DFT results

intermetallic Co4Ni3 [R-3m] / r2SCAN+rVV10, for the best-conducting or the mean polarisation (remark: above a zero of ε1 at 10.63 eV that is too damped to count) / lowest plasmon excitation energy (polarization-averaged or polarized along the best-conducting direction): 11.95 eV
intermetallic SmSnBi [Cmcm] / r2SCAN+rVV10, for the best-conducting or the mean polarisation (remark: above a zero of ε1 at 3.21 eV that is too damped to count) / lowest plasmon excitation energy (polarization-averaged or polarized along the best-conducting direction): 13.96 eV
intermetallic Fe5Co2 [R-3m] / r2SCAN, for the best-conducting or the mean polarisation (remark: above a zero of ε1 at 2.26 eV that is too damped to count) / lowest plasmon excitation energy (polarization-averaged or polarized along the best-conducting direction): 6.98 eV
intermetallic Ag3Al4 [R-3m] / r2SCAN+D4, for the best-conducting or the mean polarisation / lowest plasmon excitation energy (polarization-averaged or polarized along the best-conducting direction): 11.39 eV
intermetallic Ta5W3 [P4/mmm], wavelength: 1800, thickness: 10 / r2SCAN+rVV10, for the best-conducting or the mean polarisation (remark: above a zero of ε1 at 1.70 eV that is too damped to count) / lowest plasmon excitation energy (polarization-averaged or polarized along the best-conducting direction): 23.66 eV
bismuth scandium oxide BiSc2O2 [I4/mmm] / r2SCAN, for the best-conducting or the mean polarisation / lowest plasmon excitation energy (polarization-averaged or polarized along the best-conducting direction): 1.87 eV
Sr3GaGe3 [C2/m] / r2SCAN, for the best-conducting or the mean polarisation (remark: above a zero of ε1 at 0.46 eV that is too damped to count) / lowest plasmon excitation energy (polarization-averaged or polarized along the best-conducting direction): 12.33 eV
tantalum germanide Ta2Ge [I4/mcm] / r2SCAN+rVV10, for the best-conducting or the mean polarisation (remark: above a zero of ε1 at 1.42 eV that is too damped to count) / lowest plasmon excitation energy (polarization-averaged or polarized along the best-conducting direction): 20.72 eV
Zr2Mo2C3 [R-3m] / r2SCAN, for the best-conducting or the mean polarisation (remark: above a zero of ε1 at 1.64 eV that is too damped to count) / lowest plasmon excitation energy (polarization-averaged or polarized along the best-conducting direction): 21.96 eV
intermetallic Ca3Pd2Bi3 [Cmcm] / r2SCAN, for the best-conducting or the mean polarisation (remark: above a zero of ε1 at 1.12 eV that is too damped to count) / lowest plasmon excitation energy (polarization-averaged or polarized along the best-conducting direction): 12.41 eV
bismuth tungsten oxide Bi12WO20 [I23] / r2SCAN, for the best-conducting or the mean polarisation (remark: above a zero of ε1 at 1.02 eV that is too damped to count) / lowest plasmon excitation energy (polarization-averaged or polarized along the best-conducting direction): 10.92 eV
thorium chromium boride ThCr2B6 [Immm] / r2SCAN, for the best-conducting or the mean polarisation (remark: above a zero of ε1 at 1.53 eV that is too damped to count) / lowest plasmon excitation energy (polarization-averaged or polarized along the best-conducting direction): 10.47 eV
iron silicide Fe5Si [P-3m1] / r2SCAN, for the best-conducting or the mean polarisation (remark: above a zero of ε1 at 2.45 eV that is too damped to count) / lowest plasmon excitation energy (polarization-averaged or polarized along the best-conducting direction): 18.38 eV
Zr6P2N [C2/m] / r2SCAN, for the best-conducting or the mean polarisation (remark: above a zero of ε1 at 1.29 eV that is too damped to count) / lowest plasmon excitation energy (polarization-averaged or polarized along the best-conducting direction): 17.97 eV
scandium titanium nitride ScTi9N9 [P-1] / r2SCAN, for the best-conducting or the mean polarisation (remark: above a zero of ε1 at 3.19 eV that is too damped to count) / lowest plasmon excitation energy (polarization-averaged or polarized along the best-conducting direction): 13.48 eV
Ni20Al3B6 [Fm-3m] / r2SCAN, for the best-conducting or the mean polarisation (remark: above a zero of ε1 at 0.40 eV that is too damped to count) / lowest plasmon excitation energy (polarization-averaged or polarized along the best-conducting direction): 12.75 eV